Simulation summary

According to DFT-PBEsol, the (100) face of Fe3Co in Pmma (t_film = 5.9 Å) has an avg. NN distance r_NN of 2.413 Å, a film thickness measured between the outermost atomic centers of 3.991 Å and a smallest interatomic separation of 2.371 Å.